Q: What does r2SCAN+rVV10 give for Ta4MoS2 (I4/mmm)?
A: The crystallographic density Dx is 12.65 g/cm³, the energy relative to competing phases is 69 meV atom⁻¹, the cohesive energy is 7.13 eV per atom and the N(EF) is 0.58 per eV per atom.

Task: estimate the r2SCAN+rVV10 result for CaO2 (Pnnm).
Answer: crystallographic density Dx 3.31 g/cm³ and cohesive energy 4.79 eV per atom
Measurements on CaO2 (I4/mmm) find a density of 3.23 g/cm³.